Computed values

[PBEsol on r²SCAN+rVV10 geometries] unsupported 8-cation-layer (011) slab cleaved from ferroelectric o-ZrO2 (Pca21), polarization along c, 1 F⁻ adsorbed on the positive surface and 1 H⁺ on the negative surface per 38 Å² cell (remark: not checked against measurements): γ_surf (mean of both faces, relative to the crystal and free HF at 0 K) = 0.9 J/m², excess energy over the bulk monoclinic (P21/c) polymorph and free HF molecules at 0 K = 325.9 meV per cation, energy of the parent bulk crystal relative to the bulk monoclinic (P21/c) phase = 52.3 meV per cation
[r²SCAN on r²SCAN+rVV10 geometries] a free-standing (011) film of 4 cation layers cut from polar orthorhombic (Pca21) Hf0.5Zr0.5O2, polar axis c, Hf and Zr in alternate planes, with 1 × (OH⁻ added on the positive face and H⁺ added on the negative face) per 37 Å² cell (remark: not checked against measurements): γ_surf (mean of both faces, relative to the crystal and free H2O at 0 K) = 1.1 J/m², excess energy over the bulk monoclinic (P21/c) polymorph and free H2O molecules at 0 K = 686.0 meV per cation, energy of the parent bulk crystal relative to the bulk monoclinic (P21/c) phase = 54.6 meV per cation, H2O adsorption energy per pair of charges placed on the faces, relative to the clean slab (negative if exothermic) = -3.269 eV
[HSE06 on r²SCAN+rVV10 geometries] a free-standing (100) film of 6 cation layers cut from antipolar orthorhombic (Pbca) HfO2, indexed on a 10.0 × 5.2 × 5.0 Å cell, with 2 HF taken up on each face per 26 Å² cell (remark: not checked against measurements): γ_surf (mean of both faces, relative to the crystal and free HF at 0 K) = -0.8 J/m², excess energy over the bulk monoclinic (P21/c) polymorph and free HF molecules at 0 K = -164.7 meV per cation, energy of the parent bulk crystal relative to the bulk monoclinic (P21/c) phase = 57.8 meV per cation, ΔE per adsorbed HF with respect to the clean film (negative when adsorption is favored) = -2.269 eV